Calculated properties

V<sub>3</sub>FeCo<sub>4</sub> (I4/mmm), at 2.5 gigapascals | PBEsol | volumetric strain -0.995 %
C<sub>7</sub>H<sub>10</sub>N<sub>2</sub>O<sub>2</sub> (P-1), at 6 gigapascals | r2SCAN+D3(BJ) | volumetric strain -18.99 %